First-principles data

According to optB88-vdW//rev-vdW-DF2, hydrogen adatom on the (101̄5) surface of ruthenium (remark: the same calculation in rev-vdW-DF2 missed its lab check) has an energy of formation from H₂(g) of -0.61 eV.